Computed values

Q: What does a hydrogen-like model (on r2SCAN's band mass) give for F(O) in ZnSiO₃ ilmenite (remark: a hydrogen-like estimate)?
A: The F donor level below the conduction band minimum (HSE06) is 0.03 eV and the HSE06-calculated depth ΔE of the deepest defect level from the closer of Ec and Ev is 0.03 eV.